First-principles data

Q: What does r2SCAN give for AgAlSe2 (space group P3m1) (on the lattice of AgAlS2)?
A: The mean distance to the nearest neighbour is 2.429 Å and the mean distance from the Se site to its first shell of neighbours is 2.506 Å.

Task: estimate the r2SCAN result for KRb2InCl6 (space group R-3) (on the lattice of Cs2KInCl6).
Answer: mean distance to the nearest neighbour 2.755 Å and mean distance from the Rb site to its 9 nearest neighbours 3.711 Å